formula	system	theory	remark	result
β-phase Si3N4(0001) with mixed surface termination, 6.0 NH2 plus 6.0 NH per nm²	etch step (*N)SiF3 + HF(g) + HF(g) → *NH + HF(g) + SiF4(g) (HF breaking the last Si-N back bond, with a second HF as the proton's relay; once the site has reacted with 2 HF; the site also has a dative bond), surface area of 1.50 nm² per cell	rev-vdW-DF2//r²SCAN+rVV10	not checked against measurements; a proton is already shared or passed in the adsorbed state; other bonds change too; the reference surface relaxed to a lower form	pre-reaction coadsorption energy of both molecules, negative when bound -1.58 eV
amorphous SiO2 with 1.4 free OH per nm²	etch step (*O)SiF3 + HF(g) + H2O(g) → *OH + H2O(g) + SiF4(g) (HF breaking the last Si-O back bond, with H2O as the proton's relay; once the site has reacted with 2 HF), at the Si that starts bonded to F at 1.56, F at 1.57, F at 1.58 and O at 1.59 Å, whose 1.59 Å bond breaks, 1.45 nm² cell	HSE06-D3(BJ)//r²SCAN+rVV10 with a ωB97M-V cluster correction	not checked against measurements; one patch of a glass that a learned potential made; one site of one small amorphous model; the surface is metastable, as it has a lower form	ΔE_ads of the co-adsorbed reactant pair (negative if favorable) -1.20 eV; E(separated products) − E(separated reactants) 0.04 eV; ΔE_rxn from isolated reactants to adsorbed products (before desorption) -1.09 eV; combined desorption energy of the two volatile products 1.14 eV
(100) germanium with a 2×1 dimer reconstruction and every dimer atom singly H-terminated	etch step (*Ge)2Ge(OH)2 + H2O(g) + H2O(g) → (*Ge)Ge(OH)3 + *GeH + H2O(g) (H2O breaking the Ge-Ge back bond, with a second H2O as the proton's relay; once the site has reacted with 1 H2O), simulation cell of 1.28 nm²	RPBE//r²SCAN+rVV10	not checked against measurements	ΔE_ads of the co-adsorbed reactant pair (negative if favorable) -0.40 eV; E(separated products) − E(separated reactants) 0.66 eV; ΔE_rxn from isolated reactants to adsorbed products (before desorption) 0.72 eV; desorption energy of the gas-phase product -0.05 eV